When Ti2NbSi2 (space group P4/mbm) (-1.5% uniaxial strain along [110]) is calculated with HSE12s+SOC, the density of electronic states g(E) within roughly 0.2 eV on either side of the Fermi level is 0.359 states/eV per atom, the E_strain is 3.149 meV per atom and the σ (uniaxial, tension positive) is -4.423 GPa.
We ran r2SCAN+rVV10 on YInSc2Te2 (space group P4mm) (+1.6% biaxial strain in the (001) plane, other dimensions held) and found that its density of electronic states g(E) within roughly 0.2 eV on either side of the Fermi level is 0.898 states/eV per atom.
We ran WC on MgPdCuGe (space group F-43m) and found that its density of electronic states g(E) within roughly 0.2 eV on either side of the Fermi level is 0.278 states/eV per atom and its average Fermi velocity is 8.900 10⁵ m/s.
We ran HSE06 on Sc2HfMn (space group P4/mmm) and found that its density of electronic states g(E) within roughly 0.2 eV on either side of the Fermi level is 0.844 states/eV per atom, its spin polarisation near the Fermi level is -16.61 % and its maximum atom-resolved spin moment is 4.582 μ_B.
We ran PBEsol on BaGa3Al4 (space group P4/mmm) and found that its density of electronic states g(E) within roughly 0.2 eV on either side of the Fermi level is 0.230 states/eV per atom.
We ran LDA on CdGaSn2 (space group P4/mmm) (remark: doubtful) and found that its density of electronic states g(E) within roughly 0.2 eV on either side of the Fermi level is 0.444 states/eV per atom and its average Fermi velocity is 10.95 10⁵ m/s.
When Zr3Ir2CuAl3 (space group P-62m) is calculated with TM, the density of electronic states g(E) within roughly 0.2 eV on either side of the Fermi level is 0.350 states/eV per atom.
We ran HSE06 on SrPd2GeP (space group I4mm) and found that its density of electronic states g(E) within roughly 0.2 eV on either side of the Fermi level is 0.329 states/eV per atom.